Simulation summary

formula	space group	system	theory	remark	result
intermetallic ScPd5Zn4	No. 123	-	LDA	-	density of states within about 0.2 eV of the Fermi energy 0.331 states/eV per atom
ScNiSn	F-43m	(110) surface, 10.8 Å film	r2SCAN	-	density of states within about 0.2 eV of the Fermi energy 0.642 states/eV per atom
lanthanum nickel telluride (La5NiTe2)	No. 55	(1 0 0)-oriented surface, d_slab = 8.1 Å	PBEsol	-	density of states within about 0.2 eV of the Fermi energy 1.409 states/eV per atom
ordered Hf0.5Ti0.5Te2	No. 10	2D form, layer count 3	r2SCAN	-	density of states within about 0.2 eV of the Fermi energy 0.274 states/eV per atom
intermetallic Ag4Zn5	No. 139	-	OFR2	-	density of states within about 0.2 eV of the Fermi energy 0.245 states/eV per atom
zirconium zinc nitride (Zr2ZnN)	No. 166	(11-20)-oriented surface, d_slab = 4.9 Å	r²SCAN+SOC	-	density of states within about 0.2 eV of the Fermi energy 0.556 states/eV per atom
intermetallic AuBi	-	thin (001)-oriented layer, roughly 12 Å in thickness, outermost Au sites occupied by Pd	HSE12s+SOC	doubtful	density of states within about 0.2 eV of the Fermi energy 0.456 states/eV per atom
intermetallic FeCo3	No. 139	(1 0 0)-oriented surface, d_slab = 8.7 Å	PBEsol	-	density of states within about 0.2 eV of the Fermi energy 1.183 states/eV per atom; spin polarisation near the Fermi level -62.60 %; highest spin magnetic moment among all atomic sites 2.848 Bohr magnetons
intermetallic YbPb3	-	thin (111)-oriented layer, roughly 8 Å in thickness, outermost Pb sites occupied by Pd	LDA	doubtful	density of states within about 0.2 eV of the Fermi energy 0.480 states/eV per atom
MoCS	No. 36	(0 1 0)-oriented surface, d_slab = 20.2 Å	LDA	-	density of states within about 0.2 eV of the Fermi energy 0.414 states/eV per atom
barium cobalt gold phosphide (BaCoAuP)	No. 129	(1 0 0)-oriented surface, d_slab = 3.8 Å	HSE06	-	density of states within about 0.2 eV of the Fermi energy 0.130 states/eV per atom
Zr3CoSi2	Pnma	(100) surface, 10.5 Å film	r²SCAN+rVV10	-	density of states within about 0.2 eV of the Fermi energy 0.623 states/eV per atom